First-principles data

1. hydroxylated m-HfO$_{2}$(-111) with terminal and bridging OH coverages of 2.3 and 2.3 nm⁻², adsorbed product of the step O-H* + SiPh(OMe)3 → O-SiPh(OMe)2* + MeOH, surface concentration Γ = 0.76 nm⁻²: r2SCAN on r2SCAN+rVV10 geometries (remark: the product may have lower forms) shift of the vacuum level by the adsorbate (relative to the adsorbate-free surface) -0.34 eV
2. a-SiO$_{2}$ with OH coverage of 4.1 nm⁻², intact adsorbed NbCl5, surface concentration Γ = 0.69 nm⁻²: r2SCAN on r2SCAN+rVV10 geometries (remark: one small patch, and a learned potential made the glass; the surface is metastable, as it has a lower form) shift of the vacuum level by the adsorbate (relative to the adsorbate-free surface) 0.32 eV
3. bare Si(100) in the p(2×2) buckled-dimer reconstruction, intact adsorbed SiF2, surface concentration Γ = 0.85 nm⁻²: r2SCAN on r2SCAN+rVV10 geometries shift of the vacuum level by the adsorbate (relative to the adsorbate-free surface) 0.20 eV
4. hydroxyl-covered (0001) face of alpha-Al$_{2}$O$_{3}$ bearing 15.3 bridged OH groups per square nanometre, adsorbed product of the step O-H* + Hf(OMe)4 → O-Hf(OMe)3* + MeOH, surface concentration Γ = 0.73 nm⁻²: r2SCAN on r2SCAN+rVV10 geometries (remark: the product may have lower forms) shift of the vacuum level by the adsorbate (relative to the adsorbate-free surface) 0.53 eV